Sr6ZnBi2 (space group P-62m), (10-10) surface, 15.3 Å film by HSE12 -> computed E_g 0.00 eV
GeSSe (space group Pmm2), sheet, 1 layer by MS1 (remark: doubtful) -> E_vac − E_CBM 3.79 eV
Zn3SSeTe (space group Imm2) by GGA-PBEsol -> computed widest gap in the density of states around E_F 1.051 eV, computed gap between the highest occupied and lowest unoccupied levels 1.051 eV
Cu3Ga3SiSe8 (space group P-4), Mn substituting for Cu (site 2 of 2), 1 in 6 by r2SCAN+rVV10 (remark: doubtful: the moment doesn't fit the electron count, so bands are partly filled on this k-mesh) -> net spin magnetization integrated over the cell 4.222 Bohr magnetons, maximum atom-resolved spin moment 4.108 Bohr magnetons
rhombohedral Mg3MoO6 (space group R3, No. 146), substitutional gold impurity at the magnesium site (Au_Mg) (site 2 of 3), 16.7% Au by HSE12 (remark: doubtful) -> computed widest gap in the density of states around E_F 1.803 eV
Ag2GeS3 (space group Cmc21), Re substituting for Ge, 25% Re by HSE -> cell length a 11.89 Å, b-axis length 7.079 Å, c-axis length 6.470 Å, average of the 4 shortest interatomic distances from the doping site 2.235 Å, ΔV_atom/V_atom 0.009 %
TlSe-type InGaSe2, (100) surface plane, 8.1 Å film by PET-MAD-S 1.6 (machine-learned potential) -> surface energy γ 0.12 J m-2
triclinic Si7Ge3Sn4 (space group P1, No. 1), neutral silicon-site vacancy (V_Si) (site 7 of 7), 28-atom cell, from the pure elements by HSE (remark: doubtful: it includes the strain energy of another functional's geometry) -> defect formation energy 1.08 eV
hexagonal Ta2CN (space group P-6m2, No. 187), (11-20) surface plane, 7.4 Å film by BEEF-vdW -> electronic density of states near the Fermi level (within about 0.2 eV) 0.562 states/eV per atom
Nb2W3Mo2 (space group R-3m), neutral W-on-Nb antisite, 28-atom cell, from the pure elements by r²SCAN -> defect formation energy 0.26 eV
trigonal TaMoAs2 (space group P-3m1, No. 164), (10-10) surface plane, 8.6 Å film by r²SCAN -> computed E_g 0.00 eV
monoclinic Ni2GaP (space group P21/c, No. 14), (010) surface plane, 8.4 Å film by BEEF-vdW -> electron work function 4.96 eV
monoclinic CaY2HfAs4 (space group P2/m, No. 10), substitutional bismuth impurity at the calcium site (Bi_Ca), 1 in 4 by PET-OMAD-S (machine-learned potential) -> ΔE_sub 2.96 eV
LaPd2Ge (space group Pnma), Cu substituting for Pd, 1 in 16 by GGA-PBEsol -> electronic density of states near the Fermi level (within about 0.4 eV) 0.433 states/eV per atom
cubic HfCrFeAl (space group F-43m, No. 216), neutral boron at an interstitial site (B_i), 32-atom cell by GGA-PBEsol (remark: doubtful: the moment doesn't fit the electron count, so bands are partly filled on this k-mesh) -> net spin magnetization integrated over the cell 20.89 Bohr magnetons, maximum atom-resolved spin moment 2.387 Bohr magnetons
monoclinic Ti2TaW2Mo4 (space group C2/m, No. 12), (001) surface plane, 20.1 Å film by GGA-PBEsol -> electronic density of states near the Fermi level (within about 0.2 eV) 0.811 states/eV per atom